DFT results

A tin atom occupying an antimony lattice site in stibnite diantimony trisulfide (at the 4c position, 5 × S at ⟨d⟩ = 2.70 Å) was studied in DD-RSH-CAM, where its shortest Sn–S separation, defect charge +1 equals 2.40 angstrom, its off-center distance of the Sn dopant, charge state +1 equals 0.55 angstrom, its shortest Sn–S separation, defect charge -1 equals 2.62 angstrom and its off-center distance of the Sn dopant, charge state -1 equals 0.22 angstrom.